| crystal | symmetry | system | functional | remark | result |
|---|---|---|---|---|---|
| wolfram (W) | Im3̄m, cubic | ordered Be-for-W substitution (1 per 16 W sites), neutral W₁₅Be supercell, space group Pm-3m, uniaxial tension along [100], transverse stresses relaxed | r2SCAN meta-GGA | - | true stress at 15% elongation 26.3 GPa; true stress at 17.5% elongation 24.9 GPa |
| o-hafnium dioxide | Pca2₁, orthorhombic | vacancy–Y complex (V_{O}–Y_{Hf}), charge 0, spin 1/2, on the O site with 3 Hf at a mean 2.10 Å, about C1 symmetry, nucleus: Hf with 6 O at 2.03 to 2.20 Å, with the most spin | HSE06 hybrid DFT | hardly checked against measurements for such a metal; the electron may be partly the host's own; the orbital term is left out, and may be large; the isotropic part lacks core polarization | ¹⁷⁷Hf A-tensor eigenvalue of smallest magnitude 130 MHz; principal component of A(¹⁷⁷Hf) with the second-largest magnitude 132 MHz; ¹⁷⁷Hf A-tensor eigenvalue of largest magnitude 163 MHz |
| the reaction CHNH* → CH* + NH* on Al/Ru-terminated RuAl(110) | - | - | r²SCAN+rVV10//rev-vdW-DF2 | the same calculation in rev-vdW-DF2 missed its lab check; the slab's lower magnetic state isn't used | barrier height from the adsorbed reactant to the transition state 0.81 eV |
| gaseous POCl | - | name: chlorooxophosphorus | binary-encounter-Bethe (BEB) theory on G0W0 levels//ωB97X-D3(BJ) | this method missed its lab check | total electron-impact ionization cross section at the peak 7.76 Å² |
| reaction AlH(Cp)* → AlH* + (Cp)* on Al/Cu-terminated η2-CuAl(001) (axes b < c < a) | - | - | harmonic transition-state theory on r²SCAN+rVV10//rev-vdW-DF2 | the same calculation in rev-vdW-DF2 missed its lab check on barriers | log10 kf(200 °C) in s⁻¹ 9.1; log10 kf(300 °C) in s⁻¹ 9.7; log10 kf(400 °C) in s⁻¹ 10.0; log10 of the reverse rate coefficient in s⁻¹ per surface site at 300 °C, for unit coverages of the reacting species 7.8 |
| rutile stannic oxide | - | Sn-site Rh, charge +1, spin 1, about D2h symmetry, nucleus: O with 1 Rh at 1.95 Å and 2 Sn at 2.14 Å, 1.95 Å from the atom with the most spin, mean of 2 alike | DD-PBE0 on HSE06 geometries | the sign means little, as η is near 1 | nuclear quadrupole coupling constant of ¹⁷O 5.95 MHz |
| polar orthorhombic ZrO₂ (S.G. 29, Pca21), 3.12% O site vacancies, uncompensated | - | clamping: polar-phase (111) plane at +2% biaxial strain, orientation: lowest in energy for this phase, cell: Zr₃₂O₆₂ | DFT-LDA | not checked against measurements | calculated bandgap (counting any defect levels) 1.16 eV |
| cubic ScAl | Pm3̄m, cubic | Sc-site Os | PBEsol on r²SCAN geometries | not checked against measurements | solution energy of Os relative to bulk Os and bulk Sc 1.25 eV |
| normal Si-Si bond near the SiO₂/Si₀.₂₅Ge₀.₇₅(001) interface (relaxed Si₀.₂₅Ge₀.₇₅) | - | 0.7 Å into the Si0.25Ge0.75 from interface 2, total charge 0, reaction: Si-Si + NH3 → Si-NH2 + H-Si | r²SCAN+rVV10 | one path at one site in one model; an end point may not be fully relaxed; the path dips below its start; not checked against measurements | EIS − E(site⁰) − E(NH₃, gas) 0.24 eV |
| layered hexagonal (held flat) GaN with Be on 25% of the cation sites and Si on 25% of the cation sites | - | stress-free, one quasi-random Ga24Be12Si12N48 cell | DFT (PBEsol) | not checked against measurements | a-axis lattice parameter 3.124 Å; cell parameter c 4.687 Å |
| wurtzite GaN | P63mc | interstitial Mo, charge +3, spin 3/2, about Cs symmetry, nucleus: Ga with 4 N at 1.81 to 2.07 Å and 1 Mo at 2.44 Å, 2.44 Å from the atom with the most spin, mean of 2 alike | HSE06 hybrid DFT | the isotropic part lacks core polarization | ⁶⁹Ga principal hyperfine coupling constant (smallest in magnitude) -27.4 MHz; gallium-69 hyperfine parameter along the principal axis of second-strongest coupling -34.8 MHz; largest-magnitude principal value of the ⁶⁹Ga hyperfine tensor -36.0 MHz |
| α-Ga₂O₃:Cl (R-3c) with 1.04% of O replaced by Cl (6.5 × 10^20 cm^-3) | - | neutral dopants on a regular lattice, r2SCAN cell of the dopant-free crystal, SOC off | LAK on r²SCAN geometries | not checked against measurements | penetration of the Fermi level into the conduction band 0.860 eV |